Calculated properties

crystal & symmetry & theory & CBM effective mass [m_0] \\
\hline
Li$_2$Tl$_2$PuSe$_4$ & #12 & r2SCAN+rVV10 & 6.20 \\
C$_{19}$H$_{18}$O$_2$ & #9 & r2SCAN+rVV10 & 9.80 \\
C$_3$HO$_6$Tb & #62 & r2SCAN+rVV10 & 7.10 \\
monoclinic VO$_2$ & #14 & r2SCAN+U & 1.20 \\
Rb2NaUS4 & P2/m & r2SCAN+rVV10 & 31.00 \\
FrLuSe$_2$ & #166 & r2SCAN+rVV10 & 0.42 \\
CuFeCl4 & P-42c & r2SCAN+U+rVV10 & 11.00 \\
Li$_3$(N$_2$H$_4$)(BH$_4$)$_3$ & #4 & DFT (r2SCAN) & 1.00 \\
GdRhTe & F-43m & DFT (r2SCAN) & 0.26 \\
K$_4$PdP$_2$S$_8$ & #2 & r2SCAN+rVV10 & 2.90 \\
Ni(SO$_4$)$_2$ & #146 & r2SCAN+U & 4.60 \\
LiAgMnCl$_6$ & #163 & r2SCAN+U & 1.90 \\
C$_{16}$H$_{13}$BrO$_4$ & #2 & r2SCAN+rVV10 & 5.90 \\
AgCu$_2$MgO$_2$(SeO$_4$)$_2$ & #1 & DFT (r2SCAN) & 2.90 \\
CdMnIn2Cl6 & R-3 & r2SCAN+U+rVV10 & 0.54 \\
Li$_2$Cr(AsO$_4$)(CO$_3$) & #11 & r2SCAN+U & 1.20 \\
SrAmO4 & Pbcm & DFT (r2SCAN) & 3.40 \\
C$_{15}$H$_{14}$O$_5$ & #4 & r2SCAN+rVV10 & 13.00 \\
RbCdPuTe$_3$ & #63 & r2SCAN+rVV10 & 4.50 \\
Li$_5$MoBr$_8$ & #65 & r2SCAN+U & 26.00 \\
Cs$_4$KH$_3$F$_2$ & #71 & r2SCAN+rVV10 & 0.80 \\
Ba3La3Ti4NbO18 & R3m & DFT (r2SCAN) & 2.50 \\
BaTiGeO$_5$ & #15 & DFT (r2SCAN) & 1.60 \\
Sr$_2$CaUN$_4$ & #10 & DFT (r2SCAN) & 4.50 \\
MgTiN$_2$ & #166 & DFT (r2SCAN) & 0.49 \\
chalcopyrite BeSiN$_2$ & - & DFT (r2SCAN) & 0.36 \\
C$_{12}$H$_{28}$B$_{10}$Si$_2$ & #12 & r2SCAN+rVV10 & 4.10 \\
Cs3SrMn2Cl9 & P-3m1 & r2SCAN+U+rVV10 & 6.50 \\
SrVO3 & P-1 & r2SCAN+U & 17.00 \\
zinc indium aluminum fluoride (ZnInAlF6) & #74 & DFT (r2SCAN) & 1.50 \\
KSrCuH$_4$ & #11 & DFT (r2SCAN) & 0.69 \\
CsMgAsO4·6H2O & F-43m & DFT (r2SCAN) & 0.52 \\